First-principles data

NaTePO5 (space group P-1) was studied in LC-ωPBE, where its optical transition energy (median) equals 16.63 eV.
An oxygen-for-nitrogen substitution (site 2 of 4) in SnSi2N4 (space group No. 9) (1/16 substitution) was studied in vdW-DF-cx (remark: doubtful: it includes the strain energy of another functional's geometry), where its substitutional energy equals -0.94 eV.